Calculated properties

La2AgGaSe5 (space group Cmc2_1, No. 36) by r2SCAN+rVV10 -> energy above the hull (EAH) 25 meV atom⁻¹, cohesive energy of the solid 4.64 eV/atom, theoretical density 6.34 g/cm3
GaTeSe2 (space group P1) by r2SCAN+rVV10 -> closest Ga–Se contact distance 2.32 Å, closest Te–Se contact distance 2.58 Å
Tl3Pu2Br8 (space group C2/m, No. 12) by r2SCAN+U -> E_f -1.49 eV/atom
TiTaRhPt (space group I-4m2) by DFT (r2SCAN) -> unscreened Drude plasma energy 4.75 eV, minimum principal-axis bare plasma energy ħω_p,min 4.65 eV, energy of the lowest-lying plasmon 13.56 eV, solar absorptance α_s (opaque) 41 %, luminous transmittance T_lum for a 10 nm thin film 19 %, width of the photon-energy range with hyperbolic dispersion 0.00 eV
BiCu2F8 (space group I222, No. 23) by r2SCAN+U -> mean Bader charge on bismuth atoms 2.57 e, mean Bader charge on copper atoms 1.45 e, mean Bader charge on fluorine atoms -0.68 e
Sr3Ge2As4 (space group P21/c) by r2SCAN+rVV10 shifted to the HSE06 gap -> refractive index at 589 nm in a direction 27° from the a axis 3.67, index of refraction along b at a wavelength of 589 nm 3.99, n (λ = 589 nm, E at 49° to c) 4.21
Ba2Se3 (space group Cmc21) by r2SCAN+rVV10 -> Se–Se nearest-neighbor distance 2.48 Å, closest Ba–Se contact distance 3.17 Å
Ba2SrWO6 (space group C2/m) by DFT (r2SCAN) -> mean Ba Bader volume 23.8 Å³, mean Sr Bader volume 15.5 Å³, mean W Bader volume 8.5 Å³, mean O Bader volume 14.5 Å³